Simulation summary

Task: estimate the DFT (PBE) result for ordered V<sub>3</sub>Sn<sub>0.5</sub>Ge<sub>0.5</sub> in Pm-3 (+3% biaxial strain in the (001) plane, other dimensions held).
Answer: mean density of states in a window of roughly ±0.2 eV centred on E<sub>F</sub> 1.412 states/eV per atom, E<sub>strained</sub> − E<sub>unstrained</sub> 27.46 meV/atom and mean in-plane stress σ<sub>∥</sub> (positive = tensile) 9.959 GPa

Task: estimate the DFT (PBE) result for SnSiO4 in C2221 (+2.4% uniaxial strain along [100]).
Answer: a-axis length 7.612 angstrom, cell length b 7.392 angstrom, length of lattice vector c 7.546 angstrom, density 3.298 g/cm^3, mean nearest-neighbor separation 1.693 angstrom and smallest first-neighbour distance of silicon 1.640 angstrom

Q: What does DFT (PBE) give for NiFe in R-3m (+1.6% biaxial strain in the (0001) plane, other dimensions held) (remark: doubtful)?
A: The E<sub>strained</sub> − E<sub>unstrained</sub> is 6.626 meV/atom.

Q: What does DFT (PBE) give for La<sub>3</sub>FeAl<sub>2</sub>O<sub>9</sub> in P-3m1?
A: The largest on-site spin moment is 3.956 μB.

Q: What does DFT (PBEsol) give for delafossite CuScO2 in R-3m?
A: The static dielectric constant is 13.5.

Task: estimate the DFT-LDA result for SnWO5 in Amm2 (remark: doubtful: it includes the strain energy of another functional's geometry).
Answer: formation enthalpy -2.12 eV atom⁻¹

Q: What does DFT (PBE) give for a freestanding sheet of ordered LaCI<sub>0.5</sub>Br<sub>0.5</sub>?
A: The mean nearest-neighbor separation is 2.334 angstrom, the vertical distance between the top and bottom atoms is 7.133 angstrom, the a-axis length is 4.135 angstrom, the cell length b is 7.591 angstrom and the La-site bond distance averaged over the first neighbor shell is 2.726 angstrom.

Q: What does PET-MAD-S 1.6 (machine-learned potential) give for ordered Ge<sub>0.25</sub>Si<sub>0.75</sub>O<sub>2</sub> in C2/m (-1.5% biaxial strain in the (100) plane)?
A: The E<sub>strained</sub> − E<sub>unstrained</sub> is 6.420 meV/atom and the mean in-plane stress σ<sub>∥</sub> (positive = tensile) is -8.398 GPa.

Task: estimate the PET-OMat-S (machine-learned potential) result for IrPdSi<sub>2</sub> in Pmm2 (remark: doubtful: it relaxed to a cell whose proportions differ from the given one's by over 8%).
Answer: softest optical mode frequency at q = 0 (negative if unstable) 122.2 cm-1

Q: What does DFT (PBE) give for FeNiP<sub>4</sub> in P4/mmm?
A: The largest on-site spin moment is 0.000 μB.

Q: What does DFT (PBEsol) give for Co<sub>3</sub>Fe in P-3m1 (on the lattice of Co3Al)?
A: The calculated E<sub>g</sub> is 0.00 eV.

Q: What does DFT (PBE) give for Pt<sub>2</sub>CoNi in P2/m?
A: The magnetization M is 0.79 μB per atom.

Q: What does DFT (PBE) give for Li<sub>2</sub>MnFeO<sub>4</sub> in I-4m2?
A: The spin polarisation of the electronic states near the Fermi level is -44.09 % and the largest on-site spin moment is 3.755 μB.

Q: What does DFT-LDA give for InAlO<sub>3</sub> in R-3c (on the lattice of YAlO3)?
A: The calculated smallest direct gap is 2.066 eV.

Q: What does DFT-LDA give for ordered Ge<sub>0.5</sub>Si<sub>0.5</sub>O<sub>2</sub> in C2/m (remark: doubtful: it includes the strain energy of another functional's geometry)?
A: The energy difference ΔE with respect to the Pmn21 ordered configuration is -0.672 meV/atom.

Q: What does DFT (PBEsol) give for GaAl4P5 in Imm2?
A: The static dielectric constant is 11.0.